First-principles data

Q: What does r2SCAN+rVV10 give for La–Ga co-doped polar o-phase ZrO$_2$ (Pca2_1) with La on 3.12% and Ga on 3.12% of cation sites, compensated by vacancies on 1.56% of O sites (zero stress, single Zr$_{30}$LaGaO$_{63}$ SQS, homogeneous polarization switching via the tetragonal phase)?
A: The V/N$_{cation}$ at the transition state is 34.28 Å^3 and the calculated band gap E$_g$ (at the transition state) is 3.97 eV.

Q: What does r2SCAN+rVV10 give for polar orthorhombic (Pca21) Hf$_{0.5}$Zr$_{0.5}$O$_2$ with Al on 3.12% of the cation sites and Ta on 3.12% of the cation sites (0 GPa, one Hf$_{15}$Zr$_{15}$AlTaO$_{64}$ quasirandom supercell, spatially uniform +P to −P switching, cross-plane oxygen motion through Pbcm)?
A: The V/N$_{cation}$ at the transition state is 32.40 Å^3 and the calculated band gap E$_g$ (at the transition state) is 4.17 eV.

Q: What does r2SCAN+rVV10 give for polar orthorhombic (Pca21) ZrO$_2$ with In on 3.12% of the cation sites and Ta on 3.12% of the cation sites (zero stress, single Zr$_{30}$InTaO$_{64}$ SQS, homogeneous polarization switching via the tetragonal phase)?
A: The V/N$_{cation}$ at the transition state is 33.97 Å^3 and the calculated band gap E$_g$ (at the transition state) is 4.37 eV.

Q: What does r2SCAN+rVV10 give for polar orthorhombic (Pca21) ZrO2 ((111) film at -2% biaxial strain, uniform polarization reversal with oxygen crossing the cation planes, through Pbcm)?
A: The V/N$_{cation}$ at the transition state is 32.53 Å^3 and the calculated band gap E$_g$ (at the transition state) is 4.53 eV.

Task: estimate the r2SCAN+rVV10 result for Si-doped polar orthorhombic HfO$_2$ (Pca2₁) with Si on 6.25% of cation sites ((001) layer under equibiaxial strain of +1%, one Hf$_{30}$Si$_2$O$_{64}$ special quasi-random cell, domain-wall-free switching with interchange of spacer and polar sublayers) (remark: the polar phase is strongly distorted).
Answer: V/N$_{cation}$ at the transition state 33.63 Å^3 and calculated band gap E$_g$ (at the transition state) 5.10 eV

Q: What does r2SCAN+rVV10 give for B-doped zinc-blende AlN (8.33% of cations replaced) (no applied stress, one SQS realization with cell contents Al$_{44}$B$_4$N$_{48}$)?
A: The cell volume per cation is 19.96 Å^3.

Task: estimate the r2SCAN+rVV10 result for W-substituted orthorhombic Pca2_1 Hf$_{0.5}$Zr$_{0.5}$O$_2$ (W on 6.25% of cation sites) compensated by vacancies on 3.12% of cation sites (stress-free, single Zr$_{15}$Hf$_{14}$W$_2$O$_{64}$ special quasirandom structure, lowest-barrier path found without constraints for polarization reversal in 32 formula units).
Answer: V/N$_{cation}$ at the transition state 33.37 Å^3 and calculated band gap E$_g$ (at the transition state) 3.26 eV

Task: estimate the r2SCAN+rVV10 result for w-AlN:B with B at 16.7% of cation sites ((0001) film, ε$_{xx}$ = ε$_{yy}$ = +1%, single SQS cell (Al$_{40}$B$_8$N$_{48}$)).
Answer: cell volume per cation 19.37 Å^3, c/a ratio 1.579, mean wurtzite u value 0.3835 and average in-plane stress (positive = tensile, negative = compressive) 4.9 GPa